DFT results

Q: What does PET-MAD-S 1.6 (machine-learned potential) give for vanadium(III) sulfide (V2S3) (R-3c, rhombohedral) (at 6 GPa) (remark: without LO-TO splitting)?
A: The maximum zone-center phonon frequency (no LO-TO splitting) is 462 cm⁻¹.

Task: estimate the SevenNet-0 (machine-learned potential) result for SiTiN2O (I4mm, tetragonal).
Answer: bulk elastic modulus 184 GPa

Q: What does MACE-MPA-0+D3(BJ) (machine-learned potential) give for Sn5GeAs6 (Cm, monoclinic)?
A: The ΔEf is -0.02 eV/atom.

Q: What does GGA-PBEsol give for IrCoNb2 (P4/mmm, tetragonal)?
A: The cell volume per atom is 14.7 A^3/atom.